Q: What does PBEsol on HSE06 bands+SOC give for tetragonal ordered Sc$_{0.5}$Al$_{0.5}$N (P$\bar{4}$m2, No. 115)?
A: The Tr(μ$_{h}$)/3 at room temperature is 51.39 cm² V⁻¹ s⁻¹, the basal-plane hole mobility at room temperature is 29.59 cm² V⁻¹ s⁻¹ and the hole mobility μ$_{h}$ along [001] at room temperature is 94.99 cm² V⁻¹ s⁻¹.

Q: What does PBEsol on HSE06 bands+SOC give for tetragonal AlBP$_{2}$ (P$\bar{4}$m2, No. 115) (-0.75% biaxial strain in the (110) plane)?
A: The Tr(μ$_{h}$)/3 at room temperature is 542.4 cm² V⁻¹ s⁻¹, the mean μ$_{p}$ within the strained plane at room temperature is 543.2 cm² V⁻¹ s⁻¹ and the out-of-plane hole mobility at room temperature (normal to the strain plane) is 540.8 cm² V⁻¹ s⁻¹.